First-principles data

Li2NbSe2 (space group P-4m2), under biaxial strain of +0.8% in the (001) plane / DFT-r2SCAN / a-axis length: 4.203 angstrom / unit-cell edge length c: 5.841 angstrom / ρ_calc: 4.261 g/cm^3 / average nearest-neighbor distance ⟨dNN⟩: 2.556 angstrom / minimum first-shell coordination distance d_min of Li: 2.575 angstrom / distance from lithium to the furthest atom in its first coordination sphere: 2.575 angstrom